Calculated properties

Task: estimate the r2SCAN on HSE06 geometries result for the $\mathrm{Mg_{Si}}$-$\mathrm{Be_{Si}}$ complex in 4H-SiC (4H polytype, charge -1, spin 1/2, on the hexagonal site of Si and the hexagonal site of Si, about C1 symmetry, nucleus: C with 3 Si at 1.86 to 1.91 Å, 5.5 Å from the atom with the most spin) (remark: may be spin-contaminated; in a test radical the isotropic part was over 25% off the all-electron value).
Answer: A$_{iso}$(¹³C) -36.1 MHz and dipolar ¹³C hyperfine coupling constant T (A∥ = a$_{iso}$ + 2T) -15.7 MHz

Q: What does PBEsol on HSE06 geometries give for N on C's site next to a vacancy of C in C (Fd-3m) (charge 0, spin 1/2, about Cs symmetry, nucleus: C with 4 C at 1.53 to 1.55 Å, 2.42 Å from the atom with the most spin, mean of 2 alike, the higher in isotropic coupling's size of 2 such) (remark: may be spin-contaminated)?
A: The A$_{iso}$(¹³C) is 26.9 MHz, the dipolar ¹³C hyperfine coupling constant T (A∥ = a$_{iso}$ + 2T) is 4.15 MHz and the ∫(ρ↑ − ρ↓) dV over the atom's Voronoi cell is 0.033 electrons.